Simulation summary

In the lab, BaAl2S4 (cubic, Pa-3) shows a band gap of 4.1 eV. According to hybrid DFT (HSE06), BaAl2S4 [P4/nbm] has a computed widest gap in the density of states around EF of 4.919 eV and a computed highest occupied to lowest unoccupied eigenvalue gap of 4.919 eV.